DFT results

Calculations on Br₂ClZr in Cmcm with r2SCAN+D3(BJ) (remark: doubtful: the cell's symmetry or starting geometry may have kept it from a lower structure) yield a density of states within about 0.4 eV of the Fermi level of 0.556 states/eV per atom. With HSE06, we obtain for substitutional Ga on the Cd site in CdMg₃O₄ in Cmmm (1 in 4) a substitution energy of 0.5 eV.